Simulation summary

CoInTiS3 (P21/m), at 300 K / r2SCAN+rVV10 / cubic forces at classical thermal displacements percent of harmonic: 21 / four phonon percent of heat carrying phonons scattering: 22 / tunnelling percent of conductivity: 10
zircon-type YAsO4 (I41/amd), at 600 K / r2SCAN meta-GGA / cubic forces at classical thermal displacements percent of harmonic: 20 / four phonon percent of heat carrying phonons scattering: 11 / tunnelling percent of conductivity: 9
hexagonal Mn3TiO8 (P63mc), calculated at 600 K / r2SCAN+U / cubic forces at classical thermal displacements percent of harmonic: 18 / four phonon percent of heat carrying phonons scattering: 4 / tunnelling percent of conductivity: 6
monoclinic SrRuO3 (P21/m), calculated at 300 K / r2SCAN meta-GGA / cubic forces at classical thermal displacements percent of harmonic: 16 / four phonon percent of heat carrying phonons scattering: 14 / tunnelling percent of conductivity: 2
LaRh2O6 (P-31m), at 600 K / r2SCAN meta-GGA / cubic forces at classical thermal displacements percent of harmonic: 22 / four phonon percent of heat carrying phonons scattering: 13 / tunnelling percent of conductivity: 12
cubic TiRuIrAl (F-43m), calculated at 300 K / r2SCAN meta-GGA / cubic forces at classical thermal displacements percent of harmonic: 9 / four phonon percent of heat carrying phonons scattering: 2 / tunnelling percent of conductivity: 0.00
trigonal InGaIrO6 (P-31c), calculated at 300 K / r2SCAN meta-GGA / cubic forces at classical thermal displacements percent of harmonic: 14 / four phonon percent of heat carrying phonons scattering: 4 / tunnelling percent of conductivity: 3
tetragonal Ba2CoSi2O7 (P-421m), calculated at 300 K / r2SCAN+U / cubic forces at classical thermal displacements percent of harmonic: 15 / four phonon percent of heat carrying phonons scattering: 6 / tunnelling percent of conductivity: 10
tetragonal PuF5 (I4/m), calculated at 300 K / r2SCAN+rVV10 / cubic forces at classical thermal displacements percent of harmonic: 18 / four phonon percent of heat carrying phonons scattering: 26 / tunnelling percent of conductivity: 15
monoclinic Y4Ga2O9 (P21/c), calculated at 600 K / r2SCAN meta-GGA / cubic forces at classical thermal displacements percent of harmonic: 21 / four phonon percent of heat carrying phonons scattering: 21 / tunnelling percent of conductivity: 48
rhombohedral NaCrSeS (R3m), calculated at 600 K / r2SCAN meta-GGA / cubic forces at classical thermal displacements percent of harmonic: 25 / four phonon percent of heat carrying phonons scattering: 17 / tunnelling percent of conductivity: 5
A15 Cr3Ge, calculated at 600 K / r2SCAN meta-GGA / cubic forces at classical thermal displacements percent of harmonic: 20 / four phonon percent of heat carrying phonons scattering: 20 / tunnelling percent of conductivity: 5
Mg2Co3CrS8 (R-3m), at 600 K / r2SCAN meta-GGA / cubic forces at classical thermal displacements percent of harmonic: 21 / four phonon percent of heat carrying phonons scattering: 7 / tunnelling percent of conductivity: 4
tetragonal Mg6ZnCoO8 (P4/mmm), calculated at 600 K / r2SCAN+U / cubic forces at classical thermal displacements percent of harmonic: 20 / four phonon percent of heat carrying phonons scattering: 14
stannite Cu2CdSiTe4 (I-42m), calculated at 600 K / r2SCAN+rVV10 / cubic forces at classical thermal displacements percent of harmonic: 30 / four phonon percent of heat carrying phonons scattering: 29 / tunnelling percent of conductivity: 5
Si2Se (Cmcm), at 600 K / r2SCAN+rVV10 / cubic forces at classical thermal displacements percent of harmonic: 22 / four phonon percent of heat carrying phonons scattering: 21 / tunnelling percent of conductivity: 1
tetragonal GaAsO4 (I41md), calculated at 600 K / r2SCAN meta-GGA / cubic forces at classical thermal displacements percent of harmonic: 15 / four phonon percent of heat carrying phonons scattering: 10 / tunnelling percent of conductivity: 13
CsVCl3 (P63/mmc), at 300 K / r2SCAN+U+rVV10 / cubic forces at classical thermal displacements percent of harmonic: 24 / four phonon percent of heat carrying phonons scattering: 21 / tunnelling percent of conductivity: 6
orthorhombic CsTmZnSe3 (Cmcm), calculated at 300 K / r2SCAN+rVV10 / cubic forces at classical thermal displacements percent of harmonic: 20 / four phonon percent of heat carrying phonons scattering: 13 / tunnelling percent of conductivity: 5
tetragonal BiAl2S4 (P4/nnc), calculated at 300 K / r2SCAN meta-GGA / cubic forces at classical thermal displacements percent of harmonic: 17 / four phonon percent of heat carrying phonons scattering: 7 / tunnelling percent of conductivity: 5
Na2Cu2ZrS4 (C2/m), at 300 K / r2SCAN meta-GGA / cubic forces at classical thermal displacements percent of harmonic: 23 / four phonon percent of heat carrying phonons scattering: 18 / tunnelling percent of conductivity: 14
tetragonal Fe3B (I-4), at 600 K / r2SCAN meta-GGA / cubic forces at classical thermal displacements percent of harmonic: 20 / four phonon percent of heat carrying phonons scattering: 8 / tunnelling percent of conductivity: 10
trigonal BaTiTeO6 (P312), calculated at 600 K / r2SCAN meta-GGA / cubic forces at classical thermal displacements percent of harmonic: 20 / four phonon percent of heat carrying phonons scattering: 12 / tunnelling percent of conductivity: 13
hexagonal MoSeS (P-6m2), calculated at 600 K / r2SCAN+rVV10 / cubic forces at classical thermal displacements percent of harmonic: 17 / four phonon percent of heat carrying phonons scattering: 5 / tunnelling percent of conductivity: 0.00